DFT results

| formula | space group | case | functional | remark | result |
|---|---|---|---|---|---|
| a-TiO2 with a surface OH coverage of 4.1 per nm² | - | reaction O-H* + Ru(EtCp)(NC4H4) → O-Ru(NC4H4)* + EtCpH (Ru(EtCp)(NC4H4) = (ethylcyclopentadienyl)(pyrrolyl)ruthenium), 1.46 nm² cell, gas at 10 Pa | transition-state theory on HSE06-D3(BJ)//r2SCAN+rVV10 | r2SCAN+rVV10 missed its lab check on sticking probabilities; one patch of a glass that a learned potential made; other bonds change too; the product can fall back, so it assumes a further step that takes 1 s; the saddle may be that of another motion; with estimated vibrations | log10 of the net rate per site in s⁻¹ at 150 °C, ignoring competing reactions -22.7; log10 of the net rate per site in s⁻¹ at 250 °C, ignoring competing reactions -18.3; log10 of the net rate per site in s⁻¹ at 350 °C, ignoring competing reactions -15.9; log10 of the net rate per site in s⁻¹ at 450 °C, ignoring competing reactions -15.6 |
| unimolecular decomposition of SF5Br(g) to SF4Br(g) and F(g) | - | - | r2SCAN-D4//ωB97X-D3(BJ) | not checked against measurements; a species has a lower, rearranged form | energy required to break the bond at T = 0 K 4.09 eV |
| amorphous In-Ga-Zn oxide (In:Ga:Zn = 3:1:1) | - | O atom (of those within 4 Å) whose 1s level changes most at an O vacancy holding two H (charge 0) | LAK ΔSCF on r2SCAN geometries | not checked against measurements; a learned potential made the glass | average O 1s binding energy shift of 4 sites with respect to the O average in the defect-free film 0.10 eV; ΔBE(O 1s) relative to the O mean in the defect-free film (min of 4 sites) -0.51 eV; O 1s core-level binding energy shift relative to the O average in the defect-free film (maximum over 4 sites) 0.82 eV; O 1s binding energy shift scatter (1σ, 4 sites) 0.55 eV |
| O interstitial in a TiN(001)/monoclinic HfO2(010)/TiN(001) stack containing 3.7 additional O per nm² | - | 1.7 Å from the electrode's outer plane at interface 1, 9.4×10¹³ per cm² | LAK | one site in one model | Bader electron transfer from the defect to the electrode -1.03; QTAIM atomic charge of O -1.22 e |
| intermediate in the aqueous cleavage of the Si-Br bond of SiH(SiH3)2-Br (a cluster model of silicon after a halogen's etch) by acid hydrolysis with H3O⁺ | - | 3 further explicit waters, etchant at 1 mol/L, associative path; at this point: adduct | B3LYP-D4/C-PCM | - | d(Si–Br) for the bond to the leaving group 2.635 angstrom; length of the new Si-O bond 1.968 angstrom; bond angle between the newly attached and departing groups 175 deg |
| solid Co(C12H13)2 (C12H13 has SMILES Cc1cc2c(C)ccc(C)[c-]2c1) | - | molecular crystal, space group P-1, 1 formula unit per primitive cell | rev-vdW-DF2 | this method missed its lab check on differences between like compounds; this functional's sublimation energies depend on the pseudopotentials | electronic sublimation energy (no vibrational corrections) 126.6 kJ/mol; approximate solid-to-gas enthalpy change at 298 K (static energy change − 2RT) 121.6 kJ/mol; ΔE (crystal → unrelaxed gas-phase molecules) 127.9 kJ/mol; energy change upon gas-phase geometry optimization of a molecule extracted from the crystal -1.3 kJ/mol |
| gas-phase dissociation MgCl(OtBu) → Mg(OtBu) + Cl | - | - | r2SCAN-D4//ωB97X-D3(BJ) | not checked against measurements | energy required to break the bond at T = 0 K 4.72 eV |
| α-cristobalite SiO2(101) with 4.9 single silanols per nm² | - | band of the antisymmetric C-H stretch of CH3 bonded to N (the higher in wavenumber of 2 such; 2 modes per cell) at the reacting site after the step O-H* + SiMe2(NMe2)2 → O-SiMe2(NMe2)* + HNMe2, 1.6 nm² cell | PBEsol | not checked against measurements; the product may have lower forms; rough, from few k-points | IIR per cell (in-plane, x + y) 27 km/mol |
| alpha-Al2O3 | R-3c | Cu on Al's site, charge -1, spin 1/2, about C1 symmetry, nucleus: O with 3 Al at 1.80 to 1.91 Å and 1 Cu at 2.16 Å, 2.16 Å from the atom with the most spin | HSE06 | - | isotropic part of the ¹⁷O hyperfine tensor -8.47 MHz; electron–nuclear dipolar coupling constant T for ¹⁷O (A∥ = A_iso + 2T) -4.16 MHz; eQV_zz/h at the ¹⁷O nucleus 2.50 MHz; electric field gradient asymmetry parameter 0.63; Voronoi spin population of the atom 0.017 electrons; Ns↑ − Ns↓ in the atom's PAW sphere 0.001 electrons |
| gas-phase cleavage of the parent ion LaCl2I⁺ into the fragment ion LaCl2⁺ and atomic I | - | - | ωB97M-V//ωB97X-D3(BJ) | not checked against measurements; includes a large, rough spin-orbit shift | D(0 K) 0.64 eV |
| amorphous organosilicate dielectric (SiCOH) containing one -CH3 group per silicon atom (simulated as Si22C22O33H66) | - | reaction Si-CH3 + HCl → Si-Cl + CH4 of one molecule with one Si-CH3 bond, at one 1.84 Å bond picked as typical, with the attacked Si bonded to 3 O and 1 C, and the leaving C to 3 H and 1 Si at angles of 111°, 111° and 111° to the bond, with the molecule beside it, before it reacts | r2SCAN+rVV10 | the glass is a bond-switching model | distance between the attacked Si and the leaving C 1.84 angstrom; distance of the molecule's chlorine atom from the attacked silicon atom 4.18 angstrom; Cl(molecule)–H(transferred) distance 1.31 angstrom; distance between the leaving C and the transferred H 3.42 angstrom |
| Hf | P63/mmc | Cu migration by the interstitial mechanism | optB86b-vdW on r2SCAN geometries | not checked against measurements; a lower path may be missing; activation energies built on it missed their lab check | activation energy for migration in the [001] direction 0.44 eV; upper bound on the barrier to 3D long-range migration, Em 0.44 eV |
| Ru(0001) with an adatom | - | reaction RuCl2* + CO(g) → RuCl2(CO)* at the added Ru atom (originally bonded to 3 Ru), 1.57 nm² cell | RPBE//r2SCAN+rVV10 | not checked against measurements; a state may be metastable; its electronic state is in doubt | energy of reaction for ligand uptake -1.05 eV |
| gaseous Ru(Me-amd)2(CO)2 | - | Me-amd: N,N'-dimethylacetamidinato | PBE0-D3(BJ) | - | electric dipole moment 4.41 D; orbital energy of the HOMO -5.48 eV; computed frontier orbital energy gap 5.08 eV; vibrational zero-point energy 737.0 kJ/mol; standard absolute molar entropy, 298 K 647 J/(mol K); ω of the strongest IR band (harmonic) 2054 cm-1 |
| gas-phase dissociative ionization e⁻ + SnMe(OMe) → SnMe + OCH3⁺ (rearranged) + 2 e⁻ | - | - | r2SCAN-D4//ωB97X-D3(BJ) | not checked against measurements | thermodynamic threshold energy at 0 K 10.67 eV |
| hydrogenated amorphous silicon carbonitride (SiCN:H) with 39% H (modelled as Si36N22C28H54) | - | one H2O molecule, at one cell's bottleneck, in a ring of 13 Si, 10 C and 3 N atoms, centred 1.92 Å from the nearest atom of the undisturbed glass, closest contact H to H 1.95 Å | transition-state theory on r2SCAN+rVV10 | not checked against measurements; the glass is a bond-switching model; may hold only below about 10^3 Pa; for the intact gas, which may also react with the glass; uncertain by an order of magnitude or more; a real film may be far more permeable | decadic logarithm of the gas permeability coefficient in mol·m⁻¹·s⁻¹·Pa⁻¹ for that cell at infinite dilution and 25 °C -18.2 |
| amorphous oxide with a metal composition of In:Ga:Zn = 2:1:1 | - | In atom (bonded to 6 O; 3.02 Å from the defect) at interstitial H (charge -1; as H on metal; nearest metals Ga at 1.9 Å, In at 2.0 Å, Zn at 2.5 Å, In at 3.0 Å and In at 3.1 Å) | r²SCAN | such values missed their lab check, which had only other elements; a learned potential made the glass; usually not the lowest form at this charge | indium-115 quadrupolar coupling C_Q -237 MHz; quadrupolar asymmetry parameter ηQ 0.15 |
| gaseous MoCp(CO) | - | name: carbonyl(cyclopentadienyl)molybdenum | ωB97M-V without VV10//ωB97X-D3(BJ) | a ground state's spin is unsure | μ 3.70 D |
| pristine CoSi2(111) terminated by a complete Si–Co–Si triple layer | - | surface Co atom (bonded to 7 Si, and to Si of the adsorbate; 0.5 Å below the adsorbate-free surface's top heavy atom) beside intact adsorbed SiCl2, coverage 0.91 per nm² | RPBE ΔSCF on r2SCAN+rVV10 geometries | its lab check passed, but had no case like this | Co 2p3/2 BE shift from the substrate signal -0.01 eV |
| first transition state in the aqueous oxidation of the Si-Si bond of Si(OH)F-Si on an edge of a ten-atom cage cut from silicon and capped with H, as on a (100) face (a cluster model of silicon) by peracetic acid | - | 3 further explicit waters, etchant at 1 mol/L, multistep oxidation; at this point: Si-O forms and H transfer | ωB97M-V/SMD//B3LYP-D4 | - | WBI(Si–Si_leaving) 0.90; net atomic charge of the silicon centre from intrinsic atomic orbitals 1.15 e; partial charge on the leaving silicon from intrinsic atomic orbital analysis -0.03 e; WBI of the forming Si–O bond 0.24 |
| gas-phase reaction Zr(NEt2)4 + NH3 → Zr(NH2)(NEt2)3 + HNEt2 | - | - | PBE0-D3(BJ) | not checked against measurements; the barrier from the reactants' complex may be much higher | single-step enthalpy of the transition state relative to separated reactants at 298 K 15.6 kJ/mol; activation entropy at 298 K and 1 bar for a single step, relative to separated reactants -179 J/(mol K) |
| amorphous oxide with a metal composition of In:Ga:Zn = 3:2:1 | - | Ga atom (bonded to 4 O; 2.91 Å from the defect) at an O vacancy holding one H (charge +1; as H on metal; the missing O was bonded to 2 In and 1 Zn; nearest metals In at 1.9 Å, Zn at 2.3 Å, In at 2.6 Å, Ga at 2.9 Å and Ga at 3.3 Å) | HSE06 on r2SCAN geometries | such values missed their lab check; a learned potential made the glass; includes a lasting rearrangement of the glass | ⁷¹Ga C_Q -18.6 MHz |
| Si0.5Ge0.5(100), with OH on each dimer's Si and H on its Ge, on alternate sides of the row | - | surface O atom (bonded to 2 H; accepting an H bond from O, donating an H bond to O; 0.4 Å above the adsorbate-free surface's top heavy atom) beside reacted H2O2 (split into O (on Si), OH (on Si) and H2O (with OH from the slab, with no bond to the surface)), coverage 0.82 per nm² | r2SCAN on r2SCAN+rVV10 geometries | one random arrangement of the alloy; other products may be lower | Bader charge on O in the ground state -1.29 e; final-state Bader charge of O, including the core-hole charge -0.92 e |
| bixbyite indium(III) oxide | Ia-3 | substitutional As impurity at the In site, charge +2, on the In site with 6 O at 2.18 Å, atom: O with 1 As at 1.88 Å and 3 In at 2.25 to 2.35 Å, 1.9 Å from the defect | r2SCAN ΔSCF | such values missed their lab check | ΔEB(O 1s) relative to the perfect crystal 1.25 eV; O 1s BE shift due to initial-state effects, relative to the perfect lattice 1.27 eV; ΔEB(O 1s) due to final-state effects (vs. the pristine host) -0.02 eV |